{"compound": "InSb2Se", "system": "neutral point defect Se_In in a sheet, 36-atom cell, chemical potentials of the pure elements", "method": "DFT-PBEsol", "formation energy [eV]": 1.52}
{"compound": "Ti5Ru8Al3", "space_group": "P2/m", "system": "neutral point defect Ru_Ti (next to 1 Al, 8 Ru and 5 Ti), 32-atom cell, chemical potentials of the pure elements", "method": "DFT-PBEsol", "formation energy [eV]": 2.62}
{"compound": "Hf4SnC2Bi", "space_group": "P-6m2", "system": "neutral point defect Bi_Sn, 32-atom cell, chemical potentials of the pure elements", "method": "DFT-HSE06", "remark": "doubtful: it includes the strain energy of another functional's geometry", "formation energy [eV]": 0.67}
{"compound": "SnGe13", "space_group": "R3m", "system": "neutral Ge vacancy (site 13 of 13), 42-atom cell, Sn-rich", "method": "DFT (LDA)", "remark": "doubtful: it includes the strain energy of another functional's geometry", "formation energy [eV]": 1.17}
{"compound": "TiVSi4", "space_group": "C2/m", "system": "neutral V vacancy, 36-atom cell, from the pure elements", "method": "DFT (LDA)", "remark": "doubtful: it includes the strain energy of another functional's geometry", "formation energy [eV]": 1.64}
{"compound": "rhombohedral sodium azide", "system": "neutral point defect Na_i, in the nitrogen-rich limit, using a cell of 32 atoms", "method": "r2SCAN+D3(BJ)-ATM", "remark": "doubtful: it includes the strain energy of another functional's geometry", "formation energy [eV]": 2.31}
{"compound": "Pb7Se5Te2", "space_group": "C2/m", "system": "neutral Te vacancy, 42-atom cell, from the pure elements", "method": "DFT (LDA)", "remark": "doubtful: it includes the strain energy of another functional's geometry", "formation energy [eV]": 2.38}
{"compound": "Ba2SnBi2", "space_group": "P4/mbm", "system": "neutral point defect V_Sn, 30-atom cell, chemical potentials of the pure elements", "method": "DFT-HSE06", "remark": "doubtful: it includes the strain energy of another functional's geometry", "formation energy [eV]": 0.13}